We ran TASK on r2SCAN geometries on the F-43m phase of BP with Si-for-B substitution at 3.12% of the B positions (doping level 1.3×10²¹ cm⁻³) (periodic array of neutral dopants, at the undoped r2SCAN lattice, no spin-orbit coupling) (remark: the same calculation in HSE06 missed its lab check) and found that its calculated change in the band gap on doping (between the host-like band edges) is -0.076 eV.

When the pre-reaction complex of the gas-phase protolysis Nb(CH3O)5 + N2H4 → Nb(NH2NH)(CH3O)4 + CH3OH (singlet) is calculated with ωB97X-D3(BJ), the Nb-O distance (bond that the reaction breaks) is 1.99 Å, the Nb-O Mayer bond order (bond that the reaction breaks) is 0.81, the H-N distance (bond that the reaction breaks) is 1.02 Å, the H-N Mayer bond order (bond that the reaction breaks) is 0.97, the Nb-N distance (bond that the reaction forms) is 2.41 Å and the Nb-N Mayer bond order (bond that the reaction forms) is 0.42.

When WCl6* → WCl5* + Cl* over Si-terminated tetragonal WSi2(112) in the presence of 4.8 CH3 per nm² (1.24 nm² cell) is calculated with harmonic transition-state theory on r2SCAN+rVV10//rev-vdW-DF2 (remark: the same calculation in rev-vdW-DF2 missed its lab check on clean surfaces' barriers; an adsorbed state may be short-lived; the barrier may be too high, as the path starts above the reactants' lowest state; the layer rearranges into a higher form than its reference, and a lower one may exist), the log10 of the backward rate constant in s⁻¹ (300 °C, per site at unit coverages) is 8.2.

When an O atom (neighbours Ga at 1.85 Å (which has 4 O), Ga at 1.92 Å (4 O), Ga at 1.99 Å (4 O); 2.22 Å from the defect) at an O vacancy (charge +2; the missing O was bonded to 4 Ga; nearest metals Ga at 1.9 Å, Ga at 2.1 Å, Ga at 2.2 Å, Ga at 2.4 Å and Ga at 3.6 Å) in amorphous Ga-Zn mixed oxide with a molar Ga-to-Zn ratio of 5:1 (1 eV broadening, energy scale calibrated to ZnO's measured peak) is calculated with LAK with a full core hole on r2SCAN geometries (remark: such values missed their lab check; a learned potential made the glass), the onset of the O K-edge absorption (where the cross-section reaches 0.25 Mb) is 532.65 eV, the centroid of the O K-edge absorption (over 528 to 548 eV) is 538.53 eV, the peak energy of the O K-edge absorption (1st of 2 peaks) is 533.9 eV and the peak energy of the O K-edge absorption (2nd of 2 peaks) is 537.5 eV.

When an In atom (bonded to 5 O; 2.76 Å from the defect) at interstitial H (charge +1; as a hydroxyl; nearest metals Zn at 2.3 Å, Zn at 2.3 Å, Zn at 2.6 Å, In at 2.6 Å and In at 2.8 Å) in amorphous In-Zn mixed oxide with a molar In-to-Zn ratio of 1:1 is calculated with DFT (r2SCAN) (remark: such values missed their lab check, which had only other elements; a learned potential made the glass), the quadrupole coupling C_Q of ¹¹⁵In is -155 MHz and the field-gradient asymmetry η is 0.27.

We ran HSE06 ΔSCF on r2SCAN+rVV10 geometries on a surface Al atom (bonded to 3 O, and to I of the adsorbate; 0.2 Å above the adsorbate-free surface's top heavy atom) beside intact adsorbed HI on bare α-Al2O3 (0001) substrate (coverage 0.73 per nm²) (remark: its lab check passed, but had no case like this; its calibration, in a metal, may not carry over; at best metastable, as a reacted form is lower) and found that its core-level Al 2p3/2 binding energy (from the vacuum level of the adsorbate-free surface, calibrated to one measured line) is 78.64 eV.

When gaseous CoCp(SMe2) (name: (cyclopentadienyl)(dimethyl sulfide)cobalt) is calculated with ωB97X-D3(BJ), the shortest Co-C distance (center to ligand) is 2.121 Å, the longest Co-C distance (center to ligand) is 2.212 Å, the Co-S distance is 2.219 Å and the Cp-Co-S angle is 144 degrees.

When a barium atom occupying a strontium lattice site in cubic perovskite strontium titanate (with the pure elements as reservoirs) is calculated with hybrid DFT (HSE06) (remark: not checked against measurements), the formation energy with Fermi level in mid gap is 0.32 eV, the most stable charge with Fermi level in mid gap is 0.00 e and the formation energy with Fermi level at valence band top (charge 0) is 0.32 eV.

We ran DFT (r2SCAN) on an O atom (bonded to 4 Zn; 3.20 Å from the defect) at interstitial H (charge -1; as H on metal; nearest metals Zn at 1.6 Å, Zn at 1.7 Å, Zn at 2.8 Å, Zn at 3.1 Å and Zn at 3.2 Å) in amorphous In-Zn oxide (In:Zn = 1:3) (remark: such values missed their lab check; a learned potential made the glass; usually not the lowest form at this charge; includes a lasting rearrangement of the glass; the sign means little, as η is near 1) and found that its quadrupole coupling C_Q of ¹⁷O is -3.07 MHz and its field-gradient asymmetry η is 0.94.

When monoclinic ZrO2 (zirconia) (#14) (baddeleyite structure, axes a < b < c, β = 99°, in tension along [010], other stresses relaxed) is calculated with DFT (r2SCAN), the strain energy (at 11.2% tensile strain) is 111.8 meV/atom, the strain energy (at 11.6% tensile strain) is 117.2 meV/atom and the strain energy (at 11.9% tensile strain) is 122.4 meV/atom.

When the intermediate that forms as the OH⁻ ion splits the In–P bond of an aqueous In(OH)2(H2O)-PH2 cluster used to model InP (2 further explicit waters, etchant at 1 mol/L, hydrolysis; at this point: with the bond broken and no new group other than water on the metal) is calculated with B3LYP-D4/C-PCM, the In-P distance (bond to the leaving group) is 4.331 Å.

We ran DFT-PBEsol on a single Ta adatom on the Zr(0001) surface and found that its distance to the nearest Zr atom (at its lowest site) is 2.62 Å, its height above the clean surface's outermost atom (at its lowest site) is 1.80 Å and its magnitude of its Hirshfeld spin moment (at its lowest site) is 0.82 μB.

We ran PBEsol ΔSCF on HSE06 geometries on an N atom (bonded to 4 Ga at 1.91 to 1.97 Å; 2.4 Å from the defect's centre; 4.3 Å into the GaN from the interface at the Ga face (0001) of GaN) at interstitial H (charge -1; 2.9 Å into the GaN from the interface at the Ga face (0001) of GaN) in a stack of pseudomorphic Al0.25Ga0.75N on GaN(0001) (remark: atoms' shifts narrowly missed their lab check; one small model of the interface; the alloy is an ordered stand-in) and found that its core-level N 1s binding-energy shift (relative to the mean line inside the GaN without the defect) is -0.72 eV, its initial-state part of the N 1s shift (relative to the mean line inside the GaN without the defect) is -0.69 eV and its final-state (screening) part of the N 1s shift (relative to the mean line inside the GaN without the defect) is -0.03 eV.

We ran harmonic transition-state theory on RPBE//rev-vdW-DF2 on the Co(CH2CHCH)(CO)3–H bond-breaking step Co(CH2CHCH2)(CO)3* → Co(CH2CHCH)(CO)3* + H* on Si-terminated CoSi2(111) with 6.1 CH2CHCH2 nm⁻² preadsorbed (1.49 nm² cell) (remark: the surface itself rearranges; may be too fast, as any rise to the separated fragments isn't counted; the reactant is unbound in this method, so this means little) and found that its log10 of the forward rate constant in s⁻¹ (200 °C) is -21.9, its log10 of the forward rate constant in s⁻¹ (300 °C) is -16.0 and its log10 of the forward rate constant in s⁻¹ (400 °C) is -11.9.

When an O atom (bonded to 3 In; 3.40 Å from the defect) at an O vacancy holding two H (charge 0; as two H on metals; the missing O was bonded to 2 In and 1 Zn; nearest metals Zn at 2.0 Å, In at 2.2 Å, In at 2.5 Å, Zn at 2.7 Å and In at 3.5 Å) in amorphous In-Zn mixed oxide with a molar In-to-Zn ratio of 5:1 is calculated with LAK on r2SCAN geometries (remark: such values missed their lab check; a learned potential made the glass; includes a lasting rearrangement of the glass), the quadrupole coupling C_Q of ¹⁷O is -3.46 MHz.

We ran DFT (r2SCAN) on a nitrogen dangling bond with three Ga neighbours plus an added F atom, near the interface of an Al2O3 on GaN(0001) stack (1.2 Å into the GaN from interface 2, the N face, (000-1), of GaN against Al2O3) (remark: one site in one model; a lower structure may be missing; the passivant doesn't stay bonded at the defect; the defect moves or rebonds away from this site; its depth differs with its charge; the same calculation in HSE06 missed its lab check) and found that its transition level above valence band of GaN (0/-1) is 0.14 eV and its transition level above valence band of GaN (-1/-2) is 1.15 eV.

We ran r2SCAN+rVV10 on vacancy-compensated Na-doped wurtzite Zn0.67Mg0.33O (Na on 8.33% of cation sites, vacancies on 4.17% of O sites) (stress-free, one quasi-random Zn28Mg16Na4O46 cell) (remark: this method missed its lab check) and found that its optical permittivity perpendicular to c is 3.58 and its optical permittivity along c is 3.64.

When an extra Ru atom in amorphous As2Se3 (Fermi level at mid-gap) is calculated with r2SCAN+rVV10 on r2SCAN geometries (remark: the same calculation in r2SCAN missed its lab check; a learned potential made the glass; the guest binds to a flaw of the glass in some cells), the most stable charge state is 0.00 e.

When the transition state of the gas-phase ligand exchange Mo(CH2CHCH2)Cp(CO)2 + AlH(CH3)2 → MoHCp(CO)2 + Al(CH2CHCH2)(CH3)2 (singlet path, step 2 of 2) is calculated with ωB97X-D3(BJ), the Mo-C distance (bond that the reaction breaks) is 3.30 Å, the Mo-C Mayer bond order (bond that the reaction breaks) is 0.09, the Al-H distance (bond that the reaction breaks) is 1.84 Å, the Al-H Mayer bond order (bond that the reaction breaks) is 0.28, the Mo-H distance (bond that the reaction forms) is 1.75 Å and the Mo-H Mayer bond order (bond that the reaction forms) is 0.61.

We ran DFT (r2SCAN) on a scandium atom occupying a boron lattice site in c-boron phosphide and found that its Bader charge of the Sc atom (defect charge +2) is 1.56 e, its Bader charge of the Sc atom (defect charge +1) is 1.55 e and its Bader charge of the Sc atom (defect charge 0) is 1.45 e.

When an O atom (bonded to 1 In and 2 Ga; 3.48 Å from the defect) at an O vacancy (charge +2; the missing O was bonded to 2 In and 1 Ga; nearest metals In at 1.6 Å, Ga at 2.6 Å, In at 2.6 Å, Ga at 3.1 Å and Ga at 3.6 Å) in amorphous In-Ga mixed oxide with a molar In-to-Ga ratio of 1:2 is calculated with DFT (r2SCAN) (remark: such values missed their lab check; a learned potential made the glass; includes a lasting rearrangement of the glass), the quadrupole coupling C_Q of ¹⁷O is 5.30 MHz and the field-gradient asymmetry η is 0.23.

We ran RPBE on the Mg_Al substitutional defect in the Σ11(113)[1-10] STGB of AuCu3-type Al3Sc (one solute atom per 1.11 nm²) (remark: not checked against measurements) and found that its Rice-Wang change in the work of separation per solute atom (negative if embrittling) (solute at its most stable site on either fracture surface) is -0.42 eV.

When In_Hf near the a-HfO2/a-InGaZn4O7 interface (1.1 Å into the amorphous HfO2 from interface 2, at a site bonded to 6 O) is calculated with hybrid DFT (HSE06) (remark: one site in one model), the net spin moment (charge state +1) is 0.00 μB, the length of the In atom's shortest bond, to O (charge state +1) is 2.025 Å and the intrinsic atomic orbital (IAO) charge of the In atom (charge state +1) is 1.11 e.

When Si0.5Ge0.5(100)-(2×1) with one H per dimer atom, at an adsorbed HCl amount of 4.9 nm⁻² (1.23 nm² cell) is calculated with r2SCAN+rVV10 (remark: a rebuilt layer, which a real surface needn't reach; one random arrangement of the alloy; this method missed its lab check on level shifts), the shift of the vacuum level from the unmodified surface (against the potential deep in the slab) is 0.52 eV.

When a Zn atom (bonded to 4 O; 2.75 Å from the defect) at an O vacancy holding one H (charge +1; as H on metal; the missing O was bonded to 1 In and 2 Ga; nearest metals Ga at 1.8 Å, In at 2.3 Å, Zn at 2.8 Å, Zn at 2.8 Å and Zn at 3.1 Å) in amorphous 1:2:1 indium-gallium-zinc oxide is calculated with HSE06 on r2SCAN geometries (remark: such values missed their lab check; a learned potential made the glass), the quadrupole coupling C_Q of ⁶⁷Zn is 13.1 MHz.

We ran r2SCAN+rVV10 on the band of the Zn-C stretch of CH2 bonded to C and Zn (one mode per cell) at the reacting site after the step O-SiMe3* + ZnEt2 → O-ZnEt* + SiMe3Et (earlier: SiMe3(NMe2) binds at O-H and loses NMe2 as HNMe2) on hydroxylated (101) face of α-cristobalite SiO2 with 4.9 OH nm⁻² present as single silanols (1.6 nm² cell) (remark: the product may have lower forms; less sure, as it couples to atoms that were held) and found that its share of the named motion in the band is 57 %.

When Sn at the Σ5 (310)[001] symmetric tilt grain boundary in fcc Ir (one solute atom per 0.94 nm²) is calculated with DFT (r2SCAN) (remark: not checked against measurements), the free-surface segregation energy from a substitutional site in bulk Ir (negative if bound) (solute left where the cleavage finds it) is -2.46 eV.

We ran hybrid DFT (HSE06) on free-standing 2H-MoSe2 monolayer with C replacing one Se atom and a neighbouring Se atom missing from the same plane and found that its most stable charge with Fermi level in mid gap is 0.00 e, its highest stable charge is 0.00 e and its lowest stable charge is -1 e.

When an O atom (bonded to 4 In; 3.60 Å from the defect) at an O vacancy holding one H (charge -1; as H on metal; the missing O was bonded to 4 In; nearest metals In at 1.9 Å, In at 1.9 Å, In at 2.2 Å, In at 2.7 Å and In at 3.9 Å) in amorphous 4:1:1 indium-gallium-zinc oxide is calculated with DFT (r2SCAN) (remark: not checked against measurements; a learned potential made the glass; it may ionize in a larger cell; metals trap two of the electrons, and in HSE06 such forms are almost never as stable as charge +1; without the cell's charged background, about 0.2 eV higher per unit of positive charge; with the core hole its sign may differ), the initial-state O 1s binding-energy shift (relative to its element's mean in the defect-free film) is -0.39 eV and the initial-state O 1s binding-energy shift (relative to the same atom without the defect) is -0.26 eV.

When a surface Hf atom (bonded to 6 O, and to F of the adsorbate; 1.2 Å below the adsorbate-free surface's top heavy atom) beside intact adsorbed SiF4 on hydroxylated monoclinic HfO2 (001) facet with 7.6 μ-OH groups per nm² (coverage 0.95 per nm²) is calculated with PBEsol ΔSCF on r2SCAN+rVV10 geometries (remark: its lab check passed, but had no case like this; its calibration, in a metal, may not carry over; less sure for a transition metal in a compound), the core-level Hf 4f7/2 binding energy (from the vacuum level of the adsorbate-free surface, calibrated to one measured line) is 21.35 eV.

We ran rev-vdW-DF2 on Rh(cyclo[CCHCHCHCH]) adsorbed on Rh(100) (remark: an adsorbate's ring lies on the surface, and has nearly left its metal) and found that its shortest bond from adsorbate Rh to surface Rh is 2.53 Å, its shortest bond from adsorbate C to surface Rh is 2.14 Å, its Rh-C bond length within the adsorbate is 1.95 Å and its longest C-C bond length within the adsorbate is 1.47 Å.

When an interstitial H defect in the near-interface region of model 2 of the SiO2/Si(001) stack (1.2 Å into the Si from interface 1, bonded to 2 Si at charge +1, bonded to 1 O at charge -1) is calculated with DFT (r2SCAN) (remark: one site in one model; the same calculation in HSE06 missed its lab check), the transition level above valence band of Si (+1/0) is 0.29 eV.